DFT results

rev-vdW-DF2//r2SCAN+rVV10 gives the reaction HfCp(NMe2)3 → Hf(C5H5)(NMe2)2* + NMe2* (HfCp(NMe2)3 = (cyclopentadienyl)tris(dimethylamido)hafnium) at a full inhibitor layer of 3-hexyne (bound by hexyne → C6H9* + ½ H2; 3.4 per nm²) on bare W(110) surface (1.48 nm² surface unit cell) (remark: not checked against measurements; from a constrained structure, not a true saddle; the inhibitors move aside, over an unknown barrier) an E$_{TS}$ − E(separated reactants) of 4.19 eV, an activation energy E$_a$ referenced to the adsorbed state of 4.90 eV and a shift of the transition-state energy by the inhibitor, inhibited less uninhibited surface, each at its best site of 6.57 eV.

RPBE//rev-vdW-DF2 predicts that the formation of SiH$_2$* and iPr-amd* from SiH$_2$N(C(CH$_3$)(NCH(CH$_3$)$_2$))(CH(CH$_3$)$_2$)* on the NiSi(111) surface terminated by Ni and Si atoms (iPr-amd: N,N'-diisopropylacetamidinate) (remark: not checked against measurements) has a reaction energy with each species adsorbed separately of -0.26 eV.

PBE0-D3(BJ) on r2SCAN+rVV10 geometries gives the reaction Si-C + HBr → Si-Br + H-C of one molecule with one Si-C bond in amorphous Si$_{36}$N$_{22}$C$_{28}$H$_{54}$ (SiCN:H, [H] = 39 at.%) (minimum from a search over such bonds) (remark: the same calculation in r2SCAN+rVV10 missed its lab check on reaction energies; the glass is a bond-switching model) an energy of reaction from the separated gas molecule and glass, negative when energetically favored of -1.58 eV.

rev-vdW-DF2//r2SCAN+rVV10 gives the reaction Si2H6(g) → Si2H5* + H* (dissociative adsorption) at two bonded surface atoms (bare Si and bare Si) on otherwise H-passivated Si(110) surface (surface cell area 1.25 nm²) (remark: r2SCAN+rVV10 missed its lab check on barriers) an E$_a$ (relative to the adsorbed state) of 0.35 eV, a saddle-point energy relative to the separated reactants of -0.13 eV, an activation energy of the reverse reaction of 2.08 eV and an overall energy barrier (largest rise from any state to a later one) of 0.35 eV.